{"compound": "cubic Li3Bi", "space_group": "Fm-3m", "method": "r2SCAN+rVV10", "ρ [g/cm3]": 5.13, "E_hull (compound itself excluded from the hull) [meV/atom]": -73, "cohesive energy [eV per atom]": 2.47, "measured": "density 5.03 g/cm³ (X-ray density)"}